Simulation summary

cubic Pd3 S2 Sb2 in No. 199, neutral V_Sb center, 28-atom host supercell by MS1 => density of states within about 0.4 eV of the Fermi energy 0.296 states/eV per atom
tetragonal Hf1 Ir3 Y2 in No. 123, neutral V_Ir center (12-fold site), 24-atom host supercell by DFT-HSE06 => density of states within about 0.4 eV of the Fermi energy 0.414 states/eV per atom
orthorhombic Ga1 Pd4 Sn3 Y2 in No. 21, Pt_Pd center (site 2 of 3), site fraction 1/12 by HSEsol => density of states within about 0.4 eV of the Fermi energy 0.399 states/eV per atom
cubic P3 Ti4 in No. 220, neutral V_Ti center, 28-atom host supercell by DFT-PBEsol => density of states within about 0.4 eV of the Fermi energy 0.615 states/eV per atom